| crystal | symmetry | theory | result |
|---|---|---|---|
| CuTa2Se5 | Cmcm | r2SCAN+rVV10 | average net Bader charge per Cu atom 0.25 e; average net Bader charge per Ta atom 1.80 e; average net Bader charge per Se atom -0.77 e |
| KAm2F8 | C2/m | DFT-r2SCAN | average net Bader charge per K atom 0.92 e; average net Bader charge per Am atom 2.56 e; average net Bader charge per F atom -0.75 e |
| Mo2RhIr5 | Amm2 | DFT-r2SCAN | average net Bader charge per Mo atom 1.18 e; average net Bader charge per Rh atom -0.19 e; average net Bader charge per Ir atom -0.44 e |
| Na2Sc2ZrS6 | C2/m | DFT-r2SCAN | average net Bader charge per Na atom 0.87 e; average net Bader charge per Sc atom 1.88 e; average net Bader charge per Zr atom 2.23 e; average net Bader charge per S atom -1.29 e |
| Ca2RuO4 | Cmce | DFT-r2SCAN | average net Bader charge per Ca atom 1.59 e; average net Bader charge per Ru atom 1.83 e; average net Bader charge per O atom -1.25 e |
| SrAlAmO4 | I4mm | DFT-r2SCAN | average net Bader charge per Sr atom 1.57 e; average net Bader charge per Al atom 2.59 e; average net Bader charge per Am atom 2.04 e; average net Bader charge per O atom -1.55 e |
| Tm3Ni13B2 | P6/mmm | DFT-r2SCAN | average net Bader charge per Tm atom 1.65 e; average net Bader charge per Ni atom -0.33 e; average net Bader charge per B atom -0.32 e |
| Ba2Mg3Pt2 | C2/m | DFT-r2SCAN | average net Bader charge per Ba atom 1.07 e; average net Bader charge per Mg atom 1.15 e; average net Bader charge per Pt atom -2.80 e |
| Sr8CaMg2 | C2/m | DFT-r2SCAN | average net Bader charge per Sr atom 0.75 e; average net Bader charge per Ca atom -1.41 e; average net Bader charge per Mg atom -2.29 e |
| CaCu4Au8 | I4/mmm | DFT-r2SCAN | average net Bader charge per Ca atom 1.50 e; average net Bader charge per Cu atom 0.30 e; average net Bader charge per Au atom -0.34 e |
| beta-LaSc3(BO3)4 | R32 | DFT-r2SCAN | average net Bader charge per La atom 2.23 e; average net Bader charge per Sc atom 2.19 e; average net Bader charge per B atom 2.41 e; average net Bader charge per O atom -1.54 e |
| Ca2Pt2Zn3 | C2/m | DFT-r2SCAN | average net Bader charge per Ca atom 1.39 e; average net Bader charge per Pt atom -1.47 e; average net Bader charge per Zn atom 0.06 e |
| Mn2(CO3)3 | P-1 | r2SCAN+U | average net Bader charge per Mn atom 1.94 e; average net Bader charge per C atom 2.41 e; average net Bader charge per O atom -1.23 e |
| ZrPd7Ge2 | I4/mmm | DFT-r2SCAN | average net Bader charge per Zr atom 1.84 e; average net Bader charge per Pd atom -0.40 e; average net Bader charge per Ge atom 0.46 e |
| Na2GdF6 | P321 | DFT-r2SCAN | average net Bader charge per Na atom 0.91 e; average net Bader charge per Gd atom 2.36 e; average net Bader charge per F atom -0.70 e |
| Rb2Ni3Se4 | Fddd | DFT-r2SCAN | average net Bader charge per Rb atom 0.81 e; average net Bader charge per Ni atom 0.33 e; average net Bader charge per Se atom -0.65 e |
| La2Ni2Ga | Cmmm | DFT-r2SCAN | average net Bader charge per La atom 1.28 e; average net Bader charge per Ni atom -0.83 e; average net Bader charge per Ga atom -0.89 e |
| Ba2BiAt | R-3m | r2SCAN+rVV10 | average net Bader charge per Ba atom 1.32 e; average net Bader charge per Bi atom -1.82 e; average net Bader charge per At atom -0.83 e |
| Cu8Al | I4/mmm | DFT-r2SCAN | average net Bader charge per Cu atom -0.21 e; average net Bader charge per Al atom 1.66 e |
| SrPbMn2Cl8 | I-4m2 | r2SCAN+U+rVV10 | average net Bader charge per Sr atom 1.66 e; average net Bader charge per Pb atom 1.40 e; average net Bader charge per Mn atom 1.42 e; average net Bader charge per Cl atom -0.74 e |
| BaSnO3 | P21/c | DFT-r2SCAN | average net Bader charge per Ba atom 1.57 e; average net Bader charge per Sn atom 2.49 e; average net Bader charge per O atom -1.35 e |
| Y2NiRh3Ge4 | P-4m2 | DFT-r2SCAN | average net Bader charge per Y atom 1.76 e; average net Bader charge per Ni atom -0.21 e; average net Bader charge per Rh atom -0.74 e; average net Bader charge per Ge atom -0.28 e |
| CsMgAlF6 | Imma | DFT-r2SCAN | average net Bader charge per Cs atom 0.94 e; average net Bader charge per Mg atom 1.80 e; average net Bader charge per Al atom 2.64 e; average net Bader charge per F atom -0.90 e |
| TaNb5W4 | P4/mmm | DFT-r2SCAN | average net Bader charge per Ta atom -0.05 e; average net Bader charge per Nb atom 0.57 e; average net Bader charge per W atom -0.70 e |
| NaAgS5 | P2/c | r2SCAN+rVV10 | average net Bader charge per Na atom 0.86 e; average net Bader charge per Ag atom 0.41 e; average net Bader charge per S atom -0.25 e |
| RbCr3S3 | P63/m | DFT-r2SCAN | average net Bader charge per Rb atom 0.84 e; average net Bader charge per Cr atom 0.91 e; average net Bader charge per S atom -1.19 e |
| La2IrGe3 | Pmm2 | DFT-r2SCAN | average net Bader charge per La atom 1.57 e; average net Bader charge per Ir atom -1.38 e; average net Bader charge per Ge atom -0.58 e |
| LaAgAuSi2 | I-4m2 | DFT-r2SCAN | average net Bader charge per La atom 1.58 e; average net Bader charge per Ag atom -0.29 e; average net Bader charge per Au atom -0.93 e; average net Bader charge per Si atom -0.18 e |
| KHg(CN)2Cl·H2O | Pnma | r2SCAN+rVV10 | average net Bader charge per Cl atom -0.69 e |
| Hf5Sn2 | Cmcm | DFT-r2SCAN | average net Bader charge per Hf atom 0.73 e; average net Bader charge per Sn atom -1.82 e |
| CsLaNb2O7 | P4/mmm | DFT-r2SCAN | average net Bader charge per Cs atom 0.90 e; average net Bader charge per La atom 2.20 e; average net Bader charge per Nb atom 2.84 e; average net Bader charge per O atom -1.25 e |
| BaSrTi2O6 | I4mm | DFT-r2SCAN | average net Bader charge per Ba atom 1.57 e; average net Bader charge per Sr atom 1.64 e; average net Bader charge per Ti atom 2.31 e; average net Bader charge per O atom -1.31 e |